Computed values

| crystal | case | theory | remark | s-like net spin within the atom's PAW radius [electrons] | p spin population ρ_p inside the atom's PAW sphere [electrons] |
|---|---|---|---|---|---|
| amorphous InGaZnO4 (cooled at 270 K/ps) | O atom (neighbours Ga at 1.86 Å (which has 4 O), Zn at 1.92 Å (4 O), In at 2.22 Å (4 O); 2.57 Å from the defect) at an O vacancy holding one H (charge 0; as H on metal; the missing O was bonded to 2 In and 2 Zn; nearest metals Zn at 1.7 Å, Zn at 1.7 Å, In at 2.7 Å, Ga at 3.0 Å and In at 3.2 Å) | HSE06 on r2SCAN geometries | a learned potential made the glass; the structure isn't a minimum in HSE06; it may ionize in a larger cell; this form is never the stable one in HSE06 | 0.007 | 0.067 |